{"compound": "amorphous MoO3 with 4.1 OH per nm² (a model of molybdenum's native oxide), carrying the product of O-H* + Mo(NMe2)4 → O-Mo(NMe2)3* + HNMe2", "system": "reaction Mo(NMe2)3* + H2 → MoH(NMe2)2* + HNMe2, 1.46 nm² surface unit cell", "method": "r²SCAN+rVV10", "remark": "not checked against measurements; a spin crossing wasn't calculated; its electronic state is in doubt; one patch of a glass that a learned potential made; the precursor's own reaction is doubtful", "ΔETS (vs. separated reactants) [eV]": 0.93}
{"compound": "W (110), bare", "system": "AlCl3 adsorbed on a full inhibitor layer of butanethiol (bound by BuSH → C4H9S* + ½ H2; 6.1 per nm²), 1.48 nm² surface unit cell", "method": "rev-vdW-DF2//r²SCAN+rVV10", "remark": "not checked against measurements", "energy of molecular adsorption, with negative values meaning bound [eV]": -0.36}
{"compound": "TiN(100) (clean surface)", "system": "reaction Mo(MeCp)(CO)2(NO) → O* + C8H7MoNO2* (Mo(MeCp)(CO)2(NO) = dicarbonyl(methylcyclopentadienyl)(nitrosyl)molybdenum) at a full inhibitor layer of aniline (bound by aniline → C6H6N* + ½ H2; 4.5 per nm²), less one molecule per cell,, 1.78 nm² supercell, gas pressure 10 Pa", "method": "transition-state theory on optB88-vdW//r²SCAN+rVV10", "remark": "not checked against measurements; from a constrained structure, not a true saddle; its electronic state is in doubt; the top may be a constrained point on the way into the layer; with estimated vibrations", "activation energy of the reaction from the adsorbed state, from the local Arrhenius slope at 250 °C [eV]": 0.60, "log10 of the rate constant from the adsorbed state in s⁻¹ at 250 °C": 6.3}
{"compound": "amorphous HfO2 with 6.7 OH per nm²", "system": "reaction [C3H3N2]H* + HfCl4 → [C3H3N2]HfCl3* + HCl at a full inhibitor layer of imidazole (bound by imidazole + OH* → C3H3N2* + H2O; 3.3 per nm²), 1.19 nm² cell", "method": "r²SCAN+rVV10", "remark": "an unconfirmed saddle; one patch of a glass that a learned potential made", "Bader atomic charge of the H atom taking part in the reaction, at the transition state [e]": 0.43, "Bader atomic charge of the N atom taking part in the reaction, at the transition state [e]": -1.39, "Bader atomic charge of the Hf atom taking part in the reaction, at the transition state [e]": 2.50, "Bader atomic charge of the Cl atom taking part in the reaction, at the transition state [e]": -0.49}
{"compound": "H-passivated Si(110) with a single H bonded to every outermost Si atom", "system": "RuO4 adsorbed, 1.25 nm² surface unit cell", "method": "transition-state theory on optB88-vdW//r²SCAN+rVV10", "remark": "not checked against measurements; a lower, reacted state exists; an electron probably moves on adsorption", "kB T² d ln k_des/dT for molecular desorption at 250 °C [eV]": 0.30, "lg(k_des/s⁻¹), molecular desorption, T = 150 °C": 11.3, "lg(k_des/s⁻¹), molecular desorption, T = 250 °C": 12.0, "lg(k_des/s⁻¹), molecular desorption, T = 350 °C": 12.4, "lg(k_des/s⁻¹), molecular desorption, T = 450 °C": 12.7}
{"compound": "amorphous SiO2 with 4.1 OH per nm²", "system": "reaction [C6H5O]* + MoCl5 → Cl* + [C6H5O]MoCl4 at a full inhibitor layer of phenol (bound by phenol + OH* → C6H5O* + H2O; 4.1 per nm²), less one molecule per cell,, 1.45 nm² cell, gas at 10 Pa", "method": "transition-state theory on rev-vdW-DF2//r²SCAN+rVV10", "remark": "not checked against measurements; an unconfirmed saddle; one patch of a glass that a learned potential made; the slab has a lower form; with estimated vibrations", "lg(r_net / s⁻¹) per site, competing pathways excluded, T = 250 °C": -11.2, "lg(r_net / s⁻¹) per site, competing pathways excluded, T = 400 °C": -9.1, "lg(r_net / s⁻¹) per site, competing pathways excluded, T = 550 °C": -7.6}
{"compound": "amorphous WO3 with 4.1 OH per nm² (a model of tungsten's native oxide), carrying the product of Mo(PhEt)2 → Mo(PhEt)* + PhEt", "system": "reaction Mo(PhEt)* + H2 → Mo(H2)* + PhEt, 1.46 nm² cell, gas at 10 Pa", "method": "transition-state theory on r²SCAN+rVV10", "remark": "not checked against measurements; a lower path may exist; from a constrained structure, not a true saddle; one patch of a glass that a learned potential made; the precursor's own reaction is doubtful; with estimated vibrations", "lg(r_net / s⁻¹) per site, competing pathways excluded, T = 150 °C": -9.8, "lg(r_net / s⁻¹) per site, competing pathways excluded, T = 250 °C": -7.2, "lg(r_net / s⁻¹) per site, competing pathways excluded, T = 350 °C": -5.4, "lg(r_net / s⁻¹) per site, competing pathways excluded, T = 450 °C": -4.1}
{"compound": "clean distorted cubic-phase TaN(100)", "system": "reaction HfCl4 → HfCl3* + Cl* at a full inhibitor layer of ethanol (bound by EtOH → C2H5O* + ½ H2; 7.8 per nm²), 1.54 nm² supercell, gas pressure 10 Pa", "method": "transition-state theory on rev-vdW-DF2//r²SCAN+rVV10", "remark": "not checked against measurements; from a constrained structure, not a true saddle; its electronic state is in doubt; the final products' energy is unknown; the ideal slab's distortion is peculiar to this cell; with estimated vibrations", "lg(r_net / s⁻¹) per site, competing pathways excluded, T = 150 °C": -43.2, "lg(r_net / s⁻¹) per site, competing pathways excluded, T = 250 °C": -35.2, "lg(r_net / s⁻¹) per site, competing pathways excluded, T = 350 °C": -29.7}
{"compound": "Ir (111), bare", "system": "MoO2Cl2 adsorbed on a full inhibitor layer of butanethiol (bound by BuSH → C4H9S* + ½ H2; 5.7 per nm²), less one molecule per cell,, 1.59 nm² surface unit cell", "method": "transition-state theory on optB88-vdW//r²SCAN+rVV10", "remark": "not checked against measurements; the adsorbed precursor is ionized, so this holds only at about one per cell; with estimated vibrations", "kB T² d ln k_des/dT for molecular desorption at 400 °C [eV]": 0.97, "lg(k_des/s⁻¹), molecular desorption, T = 250 °C": 7.1, "lg(k_des/s⁻¹), molecular desorption, T = 400 °C": 9.2, "lg(k_des/s⁻¹), molecular desorption, T = 550 °C": 10.5}
{"compound": "bare Mo(110) versus hydroxylated hexagonal La2O3(0001), with 10.0 OH per nm²", "system": "initial uptake of MoO2Cl2 with no inhibitor, at 10 Pa precursor", "method": "transition-state theory on rev-vdW-DF2//r²SCAN+rVV10 (no better than guessing on published processes)", "remark": "this method missed its lab check on sticking probabilities; first steps on ideal surfaces, not a film's selectivity; the slab has a lower form; this approach missed its lab check on selectivity; uptake on La2O3 may be too high; uptake on Mo(110) may be too high", "log10 of the ratio of the uptake rate on Mo(110) to that on La2O3 at 250 °C": 0.0, "log10 of the ratio of the uptake rate on Mo(110) to that on La2O3 at 400 °C": 0.0}
{"compound": "bare Cu(111)", "system": "tetrakis(dimethylamido)hafnium adsorbed on a full inhibitor layer of butanoic acid (bound by nPrCOOH → C4H7O2* + ½ H2; 6.1 per nm²), 1.48 nm² cell", "method": "r²SCAN+rVV10", "nearest-neighbour distance from the molecule's Hf to inhibitor H [Å]": 3.14, "Δz of the precursor's Hf from the undisturbed layer's top heavy atom, positive above it [Å]": 3.7, "net molecular charge in the adsorbed state (Bader partitioning) [e]": 0.01}
{"compound": "Mo (110), bare", "system": "reaction MoF6 → MoF4* + F* + F* at a full inhibitor layer of butanal (bound by butanal → C4H7O* + ½ H2; 5.9 per nm²), 1.54 nm² surface unit cell", "method": "rev-vdW-DF2//r²SCAN+rVV10", "remark": "not checked against measurements; the inhibitors move aside, over an unknown barrier; the top may be a constrained point on the way into the layer", "ΔETS (vs. separated reactants) [eV]": 0.65}
{"compound": "amorphous Si3N4 with 4.3 NH2 and 4.3 NH per nm², carrying the product of N-H* + Ru(dmpd)2 → N-Ru(dmpd)* + Hdmpd", "system": "reaction Ru(dmpd)* + H2 → RuH* + Hdmpd, 1.16 nm² supercell, gas pressure 10 Pa", "method": "transition-state theory on optB88-vdW//r²SCAN+rVV10", "remark": "not checked against measurements; a spin crossing wasn't calculated; its edge-sharing tetrahedra may be unusually reactive; one patch of a glass that a learned potential made; the precursor's own reaction is doubtful; the saddle covers only part of the step; the slab has a lower form", "activation energy of the reaction from the adsorbed state, from the local Arrhenius slope at 250 °C [eV]": 0.57, "log10 of the rate constant from the adsorbed state in s⁻¹ at 250 °C": 8.1, "log10 of the reverse rate constant in s⁻¹ at 250 °C": 11.6, "log10 of the one-way (forward) rate per site in s⁻¹ at 250 °C, with no reverse reaction": -2.7}
{"compound": "bare Ru(0001)", "system": "reaction Si(OH)(OtBu)3 → Si(OH)(OtBu)2* + OtBu* (Si(OH)(OtBu)3 = tris(tert-butoxy)(hydroxy)silane) at a full inhibitor layer of butanethiol (bound by BuSH → C4H9S* + ½ H2; 5.7 per nm²), 1.57 nm² cell, gas at 10 Pa", "method": "transition-state theory on optB88-vdW//r²SCAN+rVV10", "remark": "not checked against measurements; a surface atom is drawn up, over an unknown barrier; from a constrained structure, not a true saddle; the final products' energy is unknown; with estimated vibrations", "lg(r_net / s⁻¹) per site, competing pathways excluded, T = 150 °C": -77.1, "lg(r_net / s⁻¹) per site, competing pathways excluded, T = 250 °C": -63.2, "lg(r_net / s⁻¹) per site, competing pathways excluded, T = 350 °C": -53.7}
{"compound": "W(110) with one O per two surface atoms in threefold hollows (2×1) versus amorphous SiO2 carrying 4.1 OH per square nanometre", "system": "initial uptake of tricarbonyl(trimethylenemethane)ruthenium with no inhibitor, at 10 Pa precursor", "method": "transition-state theory on r²SCAN+rVV10 (no better than guessing on published processes)", "remark": "this method missed its lab check on sticking probabilities; first steps on ideal surfaces, not a film's selectivity; one patch of a glass that a learned potential made; the limits are for a further step that takes 1 s or no time; the reference surface relaxed to a lower form; the slab has a lower form; this approach missed its lab check on selectivity; uptake on O-covered W is rough", "lower limit of the decadic logarithm of the O-covered W/SiO2 uptake rate ratio at 150 °C": 4.8, "lower limit of the decadic logarithm of the O-covered W/SiO2 uptake rate ratio at 250 °C": 1.9, "lower limit of the decadic logarithm of the O-covered W/SiO2 uptake rate ratio at 350 °C": 1.7, "upper limit of log10 of the uptake rate on O-covered W over that on SiO2 at 150 °C": 7.6, "upper limit of log10 of the uptake rate on O-covered W over that on SiO2 at 250 °C": 8.7, "upper limit of log10 of the uptake rate on O-covered W over that on SiO2 at 350 °C": 10.1}
{"compound": "AlN(0001), with NH2 on three in four of the top Al atoms and NH3 on the rest, carrying the product of N-H* + Mo(NMe2)4 → N-Mo(NMe2)3* + HNMe2", "system": "reaction Mo(NMe2)3* + H2 → MoH(NMe2)2* + HNMe2, 1.00 nm² supercell, gas pressure 10 Pa", "method": "transition-state theory on optB88-vdW//r²SCAN+rVV10", "remark": "not checked against measurements; its electronic state is in doubt; the polar slab has an unscreened field; the precursor's own reaction is doubtful; the reference surface relaxed to a lower form", "activation energy of the reaction from the adsorbed state, from the local Arrhenius slope at 250 °C [eV]": 1.32, "log10 of the rate constant from the adsorbed state in s⁻¹ at 250 °C": -2.8, "log10 of the reaction probability per impingement at T = 250 °C": -14.9}